Simulation summary

We ran r²SCAN ΔSCF on r²SCAN+rVV10 geometries on a C atom (in C12H29N3Ta; bonded to N and 3 C) of the adsorbed product of the step O-H* + Ta(NtBu)(NEt2)3 → O-Ta(NtBu)(NEt2)2* + HNEt2 on hydroxyl-terminated hexagonal La$_{2}$O$_{3}$(0001) with a surface OH density of 10.0 nm⁻² (0.83 nm⁻² coverage) (remark: its lab check passed, but had no case like this; one of several forms of this termination; the surface is metastable, as it has a lower form; the product may have lower forms; a little less sure, as it converged slowly) and found that its C 1s binding energy (referenced to the vacuum level of the adsorbate-free surface, calibrated to one measured line) is 289.40 eV. We ran HSE06 ΔSCF on r²SCAN+rVV10 geometries on a C atom (bonded to 3 H and C; one of 6 alike) of intact adsorbed SiH2(NHtBu)2 on bare MgO(100) (coverage 0.71 per nm²) (remark: its lab check passed, but had no case like this) and found that its C 1s binding energy (referenced to the vacuum level of the adsorbate-free surface, calibrated to one measured line) is 289.32 eV. When a C atom (bonded to 2 H and 2 C; one of 2 alike) of intact adsorbed Ru(EtCp)2 on fluorinated (001)-oriented m-HfO$_{2}$ slab with 7.6 bridge-bonded F atoms per nm² (0.95 nm⁻² coverage) is calculated with PBEsol ΔSCF on r²SCAN+rVV10 geometries (remark: its lab check passed, but had no case like this; one of several forms of this termination; the surface is metastable, as it has a lower form), the C 1s binding energy (referenced to the vacuum level of the adsorbate-free surface, calibrated to one measured line) is 290.29 eV. When a C atom (bonded to 2 H, C and Ga; one of 2 alike) of intact adsorbed GaEt3 on bare cubic TaN(100), distorted (coverage 0.65 per nm²) is calculated with PBEsol ΔSCF on r²SCAN+rVV10 geometries (remark: its lab check passed, but had no case like this; the thin slab distorts; the surface is metastable, as it has a lower form; the slab is probably too thin, so it may be 0.4 eV off; the hole is probably overscreened in this small cell), the C 1s core-level binding energy (CLBE, Fermi-level reference, aligned to one measured peak) is 284.71 eV. We ran HSE06 ΔSCF on r²SCAN+rVV10 geometries on a C atom (in C6H17HfN2O; bonded to 2 H, N and C; one of 2 alike) of the adsorbed product of the step O-Hf(NEtMe)3* + H2O → O-Hf(NEtMe)2(OH)* + HNEtMe (earlier: Hf(NEtMe)4 binds at O-H and loses NEtMe as HNEtMe) on hydroxylated ($\bar{1}$11) face of monoclinic-phase ZrO$_{2}$ bearing 4.5 bridging OH groups per square nanometer (0.75 nm⁻² coverage) (remark: its lab check passed, but had no case like this; the product may have lower forms) and found that its C 1s binding energy (referenced to the vacuum level of the adsorbate-free surface, calibrated to one measured line) is 290.37 eV. We ran r²SCAN ΔSCF on r²SCAN+rVV10 geometries on a C atom (bonded to 3 H and Si) of intact adsorbed SiMeCl3 on Ru(0001), with a quarter layer of O in hcp hollows (2×2) (coverage 0.99 per nm²) (remark: its lab check passed, but had no case like this; at best metastable, as a reacted form is lower) and found that its C 1s core-level binding energy (CLBE, Fermi-level reference, aligned to one measured peak) is 284.75 eV. When a C atom (bonded to N and 2 C) of intact adsorbed benzotriazole on pristine cobalt (0001) substrate (1.19 nm⁻² coverage) is calculated with r²SCAN ΔSCF on r²SCAN+rVV10 geometries (remark: its lab check passed, but had no case like this), the C 1s core-level binding energy (CLBE, Fermi-level reference, aligned to one measured peak) is 285.96 eV. We ran PBEsol ΔSCF on r²SCAN+rVV10 geometries on a C atom (in C5H10O2; bonded to 4 C) of reacted tBuCOOH (turned into C6H13O2 (with CH3 from the slab, on Si)) on a-SiO$_{2}$ terminated by OSi(CH3)3 (2.1 nm⁻²) and OH (2.1 nm⁻²) (0.69 nm⁻² coverage) (remark: its lab check passed, but had no case like this; one small patch, and a learned potential made the glass; the surface is metastable, as it has a lower form; other products may be lower) and found that its C 1s binding energy (referenced to the vacuum level of the adsorbate-free surface, calibrated to one measured line) is 289.76 eV. We ran PBEsol ΔSCF on r²SCAN+rVV10 geometries on a C atom (in C3NiO3; bonded to O and Ni) of the adsorbed product of the step Ni(CO)4 → Ni(CO)3* + CO* on pristine tungsten (110) substrate (0.88 nm⁻² coverage) (remark: its lab check passed, but had no case like this; the product may have lower forms) and found that its C 1s core-level binding energy (CLBE, Fermi-level reference, aligned to one measured peak) is 286.01 eV. When a C atom (in C5H7O2; bonded to H and 2 C) of the adsorbed product of the step Cu(acac)2 → Cu(acac)* + acac* on bare Al(111) (coverage 0.91 per nm²) is calculated with RPBE ΔSCF on r²SCAN+rVV10 geometries (remark: its lab check passed, but had no case like this; the product may have lower forms), the C 1s core-level binding energy (CLBE, Fermi-level reference, aligned to one measured peak) is 284.26 eV. We ran HSE06 ΔSCF on r²SCAN+rVV10 geometries on a C atom (in a molecule with no bond to the surface; bonded to 2 N) of intact adsorbed 1,3-dimethylimidazol-2-ylidene on (0001)-oriented α-Al$_{2}$O$_{3}$ with its surface hydroxylated to 15.3 bridging OH per nm² (0.73 nm⁻² coverage) and found that its C 1s binding energy (referenced to the vacuum level of the adsorbate-free surface, calibrated to one measured line) is 289.98 eV. When a C atom (bonded to H, O and 2 C) of intact adsorbed AlMe2(OiPr) on clean (10$\bar{1}$0)-oriented GaN surface (1.01 nm⁻² coverage) is calculated with HSE06 ΔSCF on r²SCAN+rVV10 geometries (remark: its lab check passed, but had no case like this; at best metastable, as a reacted form is lower), the C 1s binding energy (referenced to the vacuum level of the adsorbate-free surface, calibrated to one measured line) is 291.39 eV.